{"formula": "chalcopyrite zinc silicon diarsenide", "xc": "strained cells' stresses (r2SCAN+rVV10)", "longitudinal elastic constant supplied to AMSET [GPa]": 145}
{"formula": "HoNi2B", "sg": "P6422, #181", "xc": "r2SCAN+rVV10", "density [g/cm³]": 9.34, "formation energy with respect to competing phases [meV per atom]": 19, "density of states at the Fermi level [per eV per atom]": 0.29}
{"formula": "AgMgInSe3", "sg": "C2221", "xc": "r2SCAN", "theoretical band-gap energy [eV]": 1.2}
{"formula": "Ni2FeSbO6", "sg": "R3, #146", "xc": "r2SCAN+U", "density [g/cm³]": 6.20, "formation energy with respect to competing phases [meV per atom]": 21}
{"formula": "Na5Ca3Sb2O10", "sg": "P1", "xc": "r2SCAN+U", "density [g/cm³]": 4.07, "formation energy with respect to competing phases [meV per atom]": 63}
{"formula": "Cs2LiLa(BO3)2", "sg": "Pbcm, #57", "xc": "r2SCAN", "net magnetic moment μ [μ_B/atom]": 0.0}
{"formula": "LuYO2(O2)", "sg": "Cm, #8", "case": "(201) facet", "xc": "r2SCAN", "E_surf [J m⁻²]": 1.1}
{"formula": "(111) YAgSb2 surface", "sg": "P4/nmm, #129", "xc": "r2SCAN", "E_surf [J m⁻²]": 0.8}
{"formula": "La2CuInS5", "sg": "Pnma, #62", "xc": "HSE06", "a-axis lattice thermal conductivity at 300 K (BTE, HSE06) [W/(m K)]": 0.99, "b-axis lattice thermal conductivity at 300 K (HSE06, phonon BTE) [W/(m K)]": 1.59, "lattice part of the thermal conductivity parallel to c at 300 K (Boltzmann transport theory, HSE06 hybrid DFT) [W/(m K)]": 0.76, "cutoff MFP giving half of the total lattice thermal conductivity at 300 K by the BTE with the HSE06 hybrid functional [nm]": 12.8, "isotropic average of κ_l at 300 K in the absence of isotopic disorder (HSE06 Boltzmann transport calculation) [W/(m K)]": 1.12, "four-phonon scattering rate normalized to the total rate for heat-carrying phonons at 300 K (BTE at the HSE06 level) [%]": 14.0}
{"formula": "MnIn2F6", "sg": "P-1, #2", "xc": "r2SCAN+U", "remark": "without scattering by spins", "κ_L along a at 300 K (BTE, r2SCAN+U) [W/(m K)]": 1.52, "b-axis lattice thermal conductivity κ_l at T = 300 K from Boltzmann transport theory at the r²SCAN+U level [W/(m K)]": 1.85, "κ_L along c at 300 K (r2SCAN+U, phonon BTE) [W/(m K)]": 1.98, "lattice thermal conductivity along the most conductive direction at 300 K (BTE, r2SCAN+U) [W/(m K)]": 2.14, "average κ_L at 300 K without isotope scattering (r2SCAN+U, phonon BTE) [W/(m K)]": 1.78}
{"formula": "V7(PO4)6", "sg": "P-1, #2", "xc": "r2SCAN, with independent particles", "k_film(248 nm)": 0.17, "optical constant n of the film at a wavelength of 248 nm": 2.01}
{"formula": "Ga4GeSb2Te", "sg": "I-42m, #121", "xc": "r2SCAN", "density [g/cm³]": 5.42, "formation energy with respect to competing phases [meV per atom]": 5, "atomisation energy per atom [eV atom⁻¹]": 3.06}